DFT results

(010)-oriented Cd₂OS surface in Cm, film thickness 7.7 Å by DFT-r2SCAN -> computed band gap 1.50 eV